rocksalt InP [Fm-3m] / DFT (PBEsol) / near-Fermi-level density of states (DOS, window half-width ≈ 0.2 eV): 0.525 states/eV per atom / average Fermi velocity: 7.479 10⁵ m/s / Drude plasma energy ħω_p averaged over directions: 6.699 eV / orientation-averaged ρλ product: 9.617 10⁻¹⁶ Ω m²